Within r²SCAN+rVV10, the band of the wag of H bonded to Ge and Si (mixed with the torsion of GeH2 bonded to Ge; one mode per cell) at the reacting site after the step Ge2H6(g) → Ge2H5* + H* (at neighbouring atoms of two dimers in one row (bare Si and bare Si)) on clean Si(001)-2×1 (2.4 nm² cell) (remark: the product may have lower forms) is found to have an ω<sub>harm</sub> of 753 cm⁻¹ and a ν̃_harm with H replaced by ²H of 534 cm⁻¹.